Calculated properties

Compound & Symmetry & Method & Result \\
\hline
Sc$_{2}$Au & Pnma & DFT-PBEsol & atomic volume 20.7 Å³ per atom \\
CeCl2F2 & I4/mmm & DFT-HSE06 & calculated E$_{gap}$ 2.88 eV \\
Tl$_{2}$Cu$_{2}$TiTe$_{4}$ & C222 & DD-r2SCANH with spin-orbit coupling & E$_{g}$^dir − E$_{g}$ (DD-r2SCANH) 0.37 eV \\
B4 Be2 Ce1 Co2 & Immm, #71 & DFT-PBE & calculated density 6.09 g/cm3; energy above the lowest-energy combination of other phases 164 meV atom⁻¹; atomization energy per atom 5.53 eV atom⁻¹; N(E$_{F}$) 0.79 per eV per atom \\